Simulation summary

Within rev-vdW-DF2, the reaction Ir(EtCp)(CO)2* → Ir(CO)2* + (EtCp)* on Ir(111) precovered with 5.6 NH per nm² (1.61 nm² cell) (remark: this method missed its lab check on clean surfaces' barriers; the layer has a lower arrangement that the search missed; the barrier may be too high, as the path starts above the reactants' lowest state; the layer rearranges into a higher form than its reference, and a lower one may exist; the search may have missed a lower arrangement of the layer; no saddle, and the path may rise further) is found to have an energy of the proposed path's top relative to the gas-phase reactant of -1.88 eV.